DFT results

Task: estimate the r2SCAN ΔSCF on r2SCAN+rVV10 geometries result for a surface Ru atom (bonded to 6 Al and 4 Ru, and to 2 C of the adsorbate; 0.2 Å above the adsorbate-free surface's top heavy atom) beside intact adsorbed hexafluoroacetylacetone (enol) on bare RuAl(110) (coverage 1.00 per nm²) (remark: its lab check passed, but had no case like this).
Answer: XPS chemical shift of Ru 3d5/2 from the substrate component 0.33 eV, initial-state contribution to the Ru 3d5/2 core-level shift relative to the substrate peak 0.26 eV and final-state (screening) contribution to the Ru 3d5/2 binding energy shift from the substrate line 0.07 eV